Simulation summary

orthorhombic AgInS$_{2}$ (Pna2$_{1}$), (010) surface plane, t$_{film}$ = 12.3 Å; DFT (r2SCAN); ⟨d$_{NN}$⟩ 2.462 Å; film thickness measured between the outermost atomic centers 11.23 Å; minimum nearest-neighbour distance 2.349 Å